DFT results

Within PBE, SnC3Si in R3m, no. 160 is found to have a directionally averaged hole effective mass (harmonic mean) of 0.362 mₑ. A sheet of MoReTe4 was studied in PBEsol, where its density of states within about 0.2 eV of the Fermi energy equals 0.361 states/eV per atom.